Relaxed structures from a DFT study of Co on Ga's site at the threading mixed (a+c) dislocation in GaN (P63mc)

They can include metastable forms and reference structures, such as a clean host or a free molecule. Learned potentials proposed many of the starting structures, and made any amorphous part.

The defect in the dipole's cell (CoGa335N336, charge -2, net moment 2 μB), relaxed in r2SCAN:
672
Lattice="19.2073 -19.3712 2.4399 18.9034 19.3712 -3.2153 0 0 10.3674" pbc="T T T"
N 16.963 11.996 -1.86
N 21.713 9.218 -1.77
N 20.174 11.987 -1.751
N 23.339 11.998 -1.788
N 15.502 14.845 -1.78
Ga 13.681 10.174 -1.562
N 18.736 14.771 -1.645
N 21.924 14.764 -1.63
Ga 28.044 7.452 -1.502
Ga 26.452 10.166 -1.367
N 20.628 17.536 -1.425
N 17.454 17.572 -1.43
Ga 16.893 10.121 -1.274
Ga 15.343 12.953 -1.31
Ga 24.914 7.428 -1.196
Ga 23.299 10.161 -1.174
Ga 24.938 12.917 -1.181
Ga 26.624 4.719 -1.124
Ga 18.547 7.352 -1.134
Ga 21.758 7.39 -1.079
Ga 20.114 10.135 -1.143
Ga 18.573 12.901 -1.121
Ga 21.773 12.908 -1.084
Ga 17.146 15.694 -0.986
Ga 20.345 4.613 -0.903
Ga 23.517 4.649 -0.933
Ga 20.357 15.671 -0.93
Ga 28.592 2.089 -0.799
Ga 25.464 1.912 -0.696
Ga 19.076 18.449 -0.706
Ga 35.335 0.977 -0.623
Ga 32.202 1.269 -0.62
Ga 19.147 1.821 -0.61
Ga 22.308 1.864 -0.628
Ga 30.324 -0.515 -0.509
Ga 27.371 -0.812 -0.353
N 32.568 4.789 -0.365
Ga 21.064 -0.928 -0.291
Ga 24.229 -0.892 -0.329
N 7.062 4.644 -0.291
Ga 12.851 0.551 -0.13
Ga 34.168 3.787 -0.111
N 10.322 4.583 -0.135
N 8.85 7.402 -0.077
Ga 26.232 -3.634 0.001
Ga 9.877 0.845 0.02
Ga 6.727 0.914 0.033
Ga 3.563 0.919 0.051
N 10.518 10.211 0.085
N 31.418 -4.368 0.176
Ga 29.556 -3.573 0.188
N 12.107 7.338 0.202
Ga 16.793 -3.796 0.323
Ga 5.435 3.697 0.258
Ga 8.64 3.67 0.317
N 29.56 4.799 0.273
N 13.658 4.437 0.354
Ga 7.206 6.473 0.443
N 27.984 7.473 0.438
N 13.725 10.179 0.414
Ga 11.904 3.593 0.528
Ga 10.422 6.422 0.621
N 15.332 7.283 0.584
N 26.408 10.186 0.578
Ga 31.307 -6.263 0.711
N 12.207 -4.765 0.733
Ga 31.193 4.065 0.723
N 24.895 7.422 0.75
N 16.92 10.126 0.693
N 15.379 12.971 0.66
Ga 15.398 -6.581 0.841
N 26.599 4.694 0.818
N 18.569 7.333 0.829
N 20.118 10.138 0.815
N 23.28 10.17 0.776
N 18.575 12.919 0.84
N 24.896 12.947 0.768
N 10.645 -7.432 0.89
N 17.155 4.502 0.947
Ga 29.609 6.603 0.89
N 21.764 7.378 0.875
Ga 12.078 9.215 0.854
N 21.752 12.93 0.87
N 33.486 -1.653 1.009
N 23.531 4.626 1.018
Ga 13.662 6.294 0.994
N 17.135 15.728 0.978
N 20.325 15.705 1.026
Ga 13.845 -9.265 1.079
N 20.378 4.583 1.056
Ga 28.02 9.276 1.066
Ga 13.695 12.055 1.074
N 7.552 -7.384 1.24
Ga 13.849 -4.038 1.191
Ga 33.083 -3.557 1.213
N 28.645 2.011 1.152
Ga 15.274 9.175 1.185
N 19.038 18.494 1.248
Ga 12.279 -6.576 1.341
N 9.226 -4.664 1.269
N 35.352 1.03 1.338
N 32.227 1.354 1.319
N 19.179 1.775 1.35
N 22.34 1.834 1.33
N 25.496 1.878 1.262
Ga 26.504 6.535 1.318
Ga 24.879 9.253 1.346
N 30.299 -0.531 1.421
N 16.027 1.616 1.373
Ga 28.199 3.837 1.409
Ga 16.951 6.399 1.411
Ga 18.507 9.202 1.408
Ga 16.928 11.985 1.357
Ga 23.339 11.995 1.445
Ga 15.437 14.807 1.416
Ga 10.694 -9.235 1.505
N 6.159 -4.606 1.498
Ga 23.372 6.482 1.524
Ga 21.715 9.228 1.46
Ga 20.154 11.979 1.475
N 11.195 -1.983 1.562
N 24.245 -0.924 1.626
N 27.372 -0.848 1.596
Ga 15.654 3.491 1.631
Ga 20.19 6.452 1.556
Ga 18.698 14.747 1.573
Ga 21.9 14.748 1.599
N 8.051 -1.85 1.681
N 14.758 -1.377 1.708
N 17.909 -1.068 1.732
N 21.086 -0.968 1.666
Ga 25.142 3.735 1.683
Ga 9.165 -6.501 1.784
N 4.891 -1.832 1.76
Ga 35.131 -0.863 1.751
N 12.835 0.571 1.802
Ga 18.828 3.651 1.758
Ga 22.006 3.698 1.775
N 34.142 3.872 1.823
Ga 17.42 17.532 1.793
Ga 20.595 17.512 1.801
Ga 10.832 -3.82 1.852
N 23.03 -3.712 1.938
Ga 32.118 -0.589 1.878
N 19.875 -3.754 2.023
N 26.232 -3.673 1.961
N 3.587 0.942 2.006
N 6.748 0.938 1.988
N 9.888 0.88 1.971
Ga 23.974 0.949 2.043
Ga 27.154 1.032 1.978
Ga 30.345 1.44 2.013
N 23.06 -14.723 2.12
Ga 7.765 -3.707 2.134
N 29.492 -3.558 2.139
Ga 17.681 0.82 2.121
Ga 20.814 0.909 2.085
Ga 33.841 2.015 2.13
N 19.896 -14.717 2.194
N 24.82 -11.966 2.245
N 21.622 -6.488 2.187
N 24.814 -6.459 2.16
N 5.457 3.719 2.215
N 21.625 -11.978 2.27
N 23.265 -9.223 2.256
N 26.481 -9.195 2.309
N 28.056 -6.402 2.3
N 16.771 -3.885 2.261
Ga 4.628 -3.691 2.256
Ga 29.046 -1.678 2.324
Ga 14.657 0.576 2.26
N 8.666 3.699 2.279
N 16.782 -14.65 2.391
N 18.473 -11.965 2.437
N 20.091 -9.245 2.362
N 18.474 -6.538 2.377
Ga 19.56 -1.887 2.445
Ga 22.722 -1.84 2.38
Ga 25.886 -1.793 2.362
Ga 12.87 -1.385 2.404
Ga 9.699 -1 2.38
Ga 6.515 -0.93 2.448
N 7.224 6.489 2.403
Ga 19.603 -18.452 2.529
Ga 16.392 -2.036 2.541
Ga 3.34 -0.924 2.49
N 11.931 3.594 2.483
N 31.072 3.778 2.541
N 16.937 -9.254 2.626
N 10.456 6.436 2.588
Ga 21.47 -15.684 2.724
N 31.351 -6.306 2.698
Ga 21.494 -4.622 2.688
Ga 24.67 -4.582 2.653
Ga 11.556 1.707 2.699
Ga 2.037 1.845 2.734
Ga 8.379 1.821 2.714
Ga 5.205 1.851 2.707
Ga 18.334 -15.675 2.842
Ga 23.22 -12.906 2.849
N 15.335 -11.931 2.761
Ga 23.24 -7.368 2.838
N 15.341 -6.561 2.78
Ga 27.925 -4.495 2.757
N 29.546 6.546 2.829
N 12.114 9.208 2.826
Ga 20.061 -12.917 2.944
Ga 21.697 -10.151 2.937
Ga 24.875 -10.121 2.904
Ga 26.447 -7.322 2.886
Ga 18.39 -4.682 2.863
Ga 7.089 4.617 2.932
Ga 32.675 4.693 2.88
Ga 28.085 -10.106 3.023
N 13.787 -9.237 3.019
Ga 20.09 -7.407 2.953
N 13.728 -3.785 3.014
N 13.734 6.313 2.971
N 27.971 9.249 3.007
N 13.723 12.07 3.042
Ga 18.553 -10.16 3.123
Ga 29.684 -7.266 3.125
Ga 10.347 4.538 3.08
Ga 8.847 7.386 3.141
Ga 16.938 -12.883 3.185
N 12.204 -11.89 3.209
Ga 16.97 -7.438 3.242
N 33.122 -3.528 3.199
N 15.311 9.176 3.156
N 12.214 -6.526 3.281
Ga 15.319 -4.722 3.337
N 28.1 3.75 3.346
N 26.449 6.493 3.262
N 24.853 9.237 3.293
Ga 10.486 10.205 3.301
N 16.957 12.002 3.324
N 10.637 -9.203 3.447
Ga 31.383 -4.446 3.365
N 16.983 6.378 3.378
Ga 12.079 7.31 3.413
N 18.527 9.198 3.37
N 21.713 9.218 3.414
N 20.171 11.988 3.433
N 23.338 11.998 3.396
N 15.47 14.856 3.396
Ga 15.414 -10.14 3.455
Ga 29.704 4.748 3.518
N 20.184 6.429 3.513
N 23.341 6.451 3.475
N 18.729 14.772 3.536
Ga 13.83 -12.801 3.605
N 15.559 3.513 3.56
N 25.074 3.684 3.63
Ga 13.755 4.431 3.614
Ga 13.678 10.175 3.629
N 21.922 14.764 3.553
Ga 13.84 -7.441 3.678
N 9.105 -6.461 3.727
N 35.099 -0.818 3.706
N 18.782 3.618 3.716
N 21.956 3.655 3.728
Ga 28.044 7.452 3.681
N 10.736 -3.739 3.787
N 32.084 -0.567 3.816
Ga 15.295 7.295 3.795
Ga 26.451 10.166 3.817
N 20.626 17.537 3.758
N 17.449 17.575 3.753
Ga 12.266 -10.104 3.877
N 27.083 0.98 3.937
Ga 16.89 10.124 3.911
Ga 15.333 12.956 3.877
Ga 12.352 -4.724 3.979
N 20.758 0.858 4.038
N 23.909 0.897 3.999
N 30.285 1.354 3.952
Ga 18.546 7.353 4.049
Ga 24.914 7.428 3.987
Ga 20.113 10.136 4.041
Ga 23.299 10.161 4.01
Ga 24.938 12.917 4.003
Ga 10.709 -7.413 4.134
N 7.699 -3.66 4.081
N 17.628 0.784 4.07
N 33.837 2.096 4.078
Ga 26.623 4.719 4.06
Ga 21.758 7.391 4.104
Ga 18.57 12.902 4.065
Ga 21.772 12.909 4.1
N 4.579 -3.652 4.208
Ga 33.449 -1.754 4.227
N 14.623 0.55 4.193
Ga 17.096 4.555 4.161
Ga 17.148 15.699 4.202
N 22.665 -1.892 4.334
N 25.827 -1.848 4.316
N 28.965 -1.752 4.278
N 12.82 -1.319 4.339
N 9.639 -0.953 4.34
Ga 20.344 4.614 4.28
Ga 23.516 4.649 4.25
Ga 20.355 15.672 4.253
N 19.507 -1.941 4.399
N 3.292 -0.883 4.445
N 6.457 -0.885 4.404
Ga 28.591 2.088 4.384
N 19.625 -18.421 4.485
Ga 7.577 -7.384 4.48
Ga 9.255 -4.687 4.513
N 16.389 -2.113 4.491
Ga 25.461 1.913 4.487
Ga 19.075 18.45 4.479
N 21.438 -4.664 4.64
N 24.629 -4.62 4.611
Ga 35.325 0.968 4.558
Ga 32.196 1.261 4.563
Ga 15.992 1.721 4.593
Ga 19.146 1.822 4.574
Ga 22.306 1.865 4.556
N 21.487 -15.661 4.678
Ga 6.151 -4.621 4.733
N 27.888 -4.555 4.72
Ga 30.31 -0.52 4.68
N 11.492 1.781 4.657
N 1.99 1.888 4.688
N 5.159 1.89 4.662
N 8.335 1.865 4.671
N 18.34 -15.642 4.792
N 23.226 -12.891 4.804
N 23.213 -7.387 4.793
N 26.438 -7.344 4.849
N 18.312 -4.74 4.808
Ga 11.147 -2.065 4.795
Ga 27.358 -0.81 4.83
N 32.568 4.789 4.818
N 20.052 -12.901 4.893
N 21.679 -10.15 4.888
N 24.874 -10.122 4.862
N 20.042 -7.429 4.9
Ga 8.022 -1.881 4.907
Ga 14.732 -1.281 4.946
Ga 21.061 -0.927 4.892
Ga 24.222 -0.891 4.856
N 7.061 4.643 4.893
N 28.102 -10.111 4.989
Ga 4.862 -1.853 4.988
Ga 17.886 -0.996 4.954
N 10.322 4.583 5.048
N 16.91 -12.858 5.126
N 18.516 -10.16 5.068
N 29.705 -7.291 5.095
Ga 12.851 0.551 5.054
Ga 34.166 3.783 5.071
N 8.848 7.4 5.107
Ga 18.085 -17.508 5.248
N 16.9 -7.468 5.185
Ga 23.008 -3.678 5.166
Ga 26.207 -3.637 5.187
Ga 9.877 0.845 5.204
Ga 3.561 0.918 5.234
Ga 6.726 0.913 5.217
Ga 23.098 -14.751 5.35
N 15.201 -4.811 5.275
N 31.269 -4.404 5.29
Ga 19.862 -3.71 5.256
N 10.512 10.206 5.271
Ga 19.948 -14.756 5.428
N 15.359 -10.155 5.397
Ga 21.623 -6.46 5.42
Ga 24.8 -6.43 5.387
Ga 29.455 -3.557 5.386
Ga 5.434 3.697 5.441
N 12.107 7.337 5.386
N 13.767 -12.834 5.544
Ga 21.658 -11.989 5.503
Ga 24.835 -11.975 5.471
Ga 23.275 -9.213 5.486
Ga 26.473 -9.187 5.531
Ga 28.021 -6.374 5.522
Ga 16.792 -3.796 5.507
Ga 8.64 3.67 5.501
N 13.659 4.436 5.538
N 29.56 4.801 5.456
Ga 16.856 -14.707 5.631
Ga 20.12 -9.236 5.598
N 13.766 -7.476 5.618
Ga 18.496 -6.507 5.618
Ga 7.205 6.473 5.627
N 27.984 7.474 5.621
N 13.729 10.176 5.599
Ga 18.526 -11.985 5.676
Ga 11.904 3.593 5.712
N 12.204 -10.132 5.817
Ga 10.422 6.422 5.804
N 15.333 7.282 5.768
N 26.408 10.186 5.761
N 15.381 12.976 5.843
Ga 16.986 -9.263 5.867
Ga 31.268 -6.284 5.927
N 12.207 -4.765 5.917
Ga 31.193 4.067 5.906
N 24.894 7.423 5.933
N 16.921 10.126 5.876
Ga 15.403 -11.967 6.002
Ga 15.398 -6.582 6.025
N 26.598 4.696 6.001
N 18.569 7.333 6.013
Ga 12.078 9.217 6.035
N 20.118 10.137 5.998
N 23.281 10.17 5.96
N 18.578 12.919 6.024
N 24.896 12.947 5.952
N 10.645 -7.432 6.073
N 17.155 4.502 6.131
Ga 29.61 6.604 6.074
N 21.763 7.378 6.059
N 21.753 12.93 6.054
N 33.474 -1.651 6.193
N 20.377 4.583 6.24
N 23.53 4.627 6.201
Ga 13.662 6.295 6.178
Ga 28.02 9.276 6.25
Ga 13.676 12.073 6.242
N 17.163 15.732 6.16
N 20.335 15.706 6.209
Ga 13.844 -9.265 6.263
N 28.642 2.016 6.334
N 7.551 -7.384 6.424
Ga 13.848 -4.038 6.375
N 25.492 1.882 6.445
Ga 15.273 9.175 6.367
N 19.047 18.497 6.432
Ga 12.274 -11.929 6.452
Ga 12.279 -6.576 6.525
N 9.225 -4.664 6.453
Ga 33.133 -3.526 6.537
N 35.349 1.035 6.517
N 32.226 1.358 6.501
N 19.178 1.775 6.533
N 22.338 1.834 6.513
Ga 26.504 6.536 6.502
Ga 24.879 9.253 6.53
Ga 16.926 11.986 6.539
N 30.288 -0.519 6.606
N 16.027 1.616 6.557
Ga 28.198 3.841 6.592
Ga 16.951 6.399 6.594
Ga 18.507 9.202 6.592
Ga 21.716 9.228 6.644
Ga 23.339 11.994 6.629
Ga 15.469 14.808 6.618
Ga 10.694 -9.235 6.689
N 6.158 -4.606 6.681
N 11.195 -1.983 6.745
Ga 20.19 6.452 6.739
Ga 23.372 6.482 6.708
Ga 20.155 11.978 6.659
N 21.084 -0.968 6.85
N 24.24 -0.922 6.81
N 27.358 -0.834 6.776
Ga 15.653 3.491 6.814
Ga 18.712 14.746 6.76
Ga 21.906 14.747 6.783
N 8.05 -1.85 6.864
N 4.89 -1.832 6.944
N 14.757 -1.377 6.892
N 17.908 -1.068 6.916
Ga 35.133 -0.853 6.939
Ga 18.828 3.651 6.942
Ga 25.141 3.737 6.867
Ga 9.165 -6.501 6.967
Ga 10.832 -3.82 7.035
N 12.835 0.571 6.985
Ga 22.006 3.699 6.958
N 34.142 3.873 7.006
Ga 17.43 17.535 6.976
Ga 20.601 17.513 6.986
N 23.023 -3.712 7.123
N 26.213 -3.671 7.146
Ga 32.106 -0.582 7.067
N 18.039 -17.457 7.202
N 19.872 -3.754 7.207
N 3.586 0.942 7.19
N 6.748 0.939 7.172
N 9.887 0.88 7.155
Ga 23.973 0.95 7.227
Ga 27.149 1.039 7.162
Ga 30.343 1.45 7.197
N 23.059 -14.724 7.304
N 24.811 -6.459 7.344
Ga 7.764 -3.707 7.318
N 29.421 -3.517 7.289
Ga 17.681 0.82 7.305
Ga 20.813 0.909 7.269
Ga 33.84 2.017 7.314
N 19.893 -14.72 7.378
N 24.819 -11.966 7.429
N 23.264 -9.224 7.44
N 21.62 -6.488 7.371
N 16.77 -3.885 7.445
Ga 4.627 -3.691 7.44
Ga 14.657 0.576 7.444
N 5.457 3.719 7.399
N 21.624 -11.979 7.453
N 20.091 -9.246 7.545
N 26.48 -9.195 7.493
N 28.051 -6.396 7.486
Ga 25.882 -1.791 7.545
Ga 29.03 -1.665 7.508
N 8.666 3.699 7.463
N 16.78 -14.653 7.574
N 18.472 -11.966 7.621
N 18.473 -6.538 7.561
Ga 19.559 -1.887 7.629
Ga 22.719 -1.84 7.564
Ga 12.87 -1.385 7.588
Ga 9.699 -1 7.564
Ga 6.514 -0.929 7.632
N 7.225 6.491 7.588
Ga 19.599 -18.454 7.712
Ga 16.391 -2.036 7.724
Ga 3.34 -0.924 7.674
N 11.931 3.595 7.667
N 31.071 3.779 7.723
N 16.937 -9.255 7.81
Ga 24.663 -4.582 7.838
N 10.456 6.437 7.772
Ga 21.469 -15.685 7.908
N 15.335 -11.932 7.945
N 31.341 -6.328 7.878
Ga 21.491 -4.622 7.872
Ga 27.925 -4.485 7.944
Ga 11.556 1.708 7.883
Ga 2.037 1.846 7.918
Ga 8.379 1.821 7.898
Ga 5.205 1.851 7.891
Ga 18.331 -15.679 8.025
Ga 23.219 -12.906 8.033
Ga 23.239 -7.369 8.022
N 15.34 -6.562 7.963
Ga 18.388 -4.682 8.047
N 29.546 6.547 8.012
N 12.116 9.208 8.009
Ga 20.06 -12.919 8.127
Ga 21.696 -10.152 8.121
Ga 24.874 -10.121 8.088
Ga 20.089 -7.408 8.137
Ga 26.448 -7.319 8.069
Ga 7.089 4.618 8.116
Ga 32.675 4.693 8.064
Ga 28.084 -10.106 8.208
N 13.787 -9.237 8.203
N 13.728 -3.785 8.198
N 13.734 6.313 8.155
N 27.971 9.249 8.191
N 13.735 12.065 8.224
Ga 18.552 -10.161 8.307
Ga 29.696 -7.258 8.308
Ga 10.347 4.539 8.264
Ga 8.849 7.389 8.324
N 15.313 9.174 8.341
Ga 16.937 -12.885 8.368
N 12.205 -11.89 8.392
Ga 16.969 -7.438 8.426
N 26.45 6.494 8.446
N 12.214 -6.526 8.465
Ga 15.318 -4.722 8.521
Co 31.366 -4.38 8.516
N 33.206 -3.477 8.47
N 28.101 3.751 8.53
N 24.853 9.237 8.476
Ga 10.495 10.212 8.481
Ga 15.414 -10.141 8.639
N 10.637 -9.203 8.63
N 16.984 6.378 8.561
Ga 12.079 7.311 8.596
N 18.529 9.196 8.554
N 15.559 3.513 8.743
Ga 29.704 4.749 8.702
N 20.185 6.428 8.697
N 23.341 6.451 8.659
Ga 13.831 -12.802 8.789
N 25.075 3.684 8.814
Ga 13.755 4.432 8.797
Ga 13.84 -7.442 8.862
N 9.105 -6.461 8.911
N 35.123 -0.795 8.889
N 18.783 3.618 8.9
N 21.957 3.655 8.912
N 10.736 -3.739 8.971
N 32.099 -0.552 9
Ga 15.295 7.294 8.978
Ga 12.266 -10.105 9.061
N 27.087 0.98 9.123
N 30.29 1.363 9.138
Ga 12.352 -4.724 9.163
N 20.76 0.858 9.222
N 23.911 0.896 9.183
Ga 10.71 -7.413 9.318
N 7.7 -3.66 9.264
N 17.629 0.784 9.254
N 33.843 2.102 9.263
Ga 17.096 4.555 9.345
N 4.582 -3.652 9.391
Ga 33.479 -1.73 9.412
N 14.623 0.55 9.377
N 22.67 -1.892 9.519
N 25.838 -1.846 9.501
N 28.982 -1.746 9.468
N 12.82 -1.319 9.523
N 9.64 -0.953 9.523
N 19.509 -1.941 9.583
N 3.296 -0.882 9.628
N 6.459 -0.885 9.588
N 19.624 -18.42 9.669
Ga 7.577 -7.384 9.664
Ga 9.256 -4.688 9.696
N 16.391 -2.113 9.675
N 21.444 -4.663 9.824
N 24.645 -4.617 9.799
Ga 15.992 1.721 9.777
N 11.492 1.781 9.841
N 5.161 1.891 9.846
N 21.487 -15.661 9.861
Ga 6.153 -4.621 9.917
N 27.937 -4.543 9.921
N 1.993 1.889 9.872
N 8.336 1.866 9.855
N 18.339 -15.641 9.975
N 23.227 -12.89 9.987
N 24.877 -10.119 10.046
N 23.218 -7.385 9.977
N 26.448 -7.338 10.033
N 18.314 -4.74 9.992
Ga 11.147 -2.065 9.978
N 20.053 -12.9 10.077
N 21.68 -10.149 10.072
N 20.044 -7.428 10.084
Ga 8.023 -1.881 10.091
Ga 14.733 -1.281 10.13
Ga 17.887 -0.996 10.137
N 28.106 -10.105 10.175
Ga 4.864 -1.853 10.172
N 16.91 -12.858 10.31
N 18.517 -10.159 10.251
N 29.727 -7.275 10.288
Ga 23.017 -3.678 10.35
Ga 18.085 -17.506 10.431
N 16.901 -7.468 10.368
Ga 19.865 -3.71 10.44
Ga 23.098 -14.75 10.533
N 15.202 -4.81 10.459
Ga 19.948 -14.755 10.612
N 15.359 -10.155 10.58
Ga 21.626 -6.46 10.603
Ga 24.806 -6.428 10.57
N 13.767 -12.833 10.728
Ga 21.659 -11.989 10.686
Ga 24.836 -11.973 10.655
Ga 23.277 -9.212 10.67
Ga 26.476 -9.184 10.715
Ga 28.036 -6.371 10.703
Ga 16.856 -14.706 10.815
Ga 20.12 -9.236 10.782
N 13.766 -7.476 10.802
Ga 18.497 -6.507 10.802
Ga 18.526 -11.985 10.86
N 12.204 -10.131 11
Ga 16.986 -9.263 11.051
Ga 15.403 -11.967 11.186
Ga 12.274 -11.929 11.635
N 18.046 -17.45 12.385
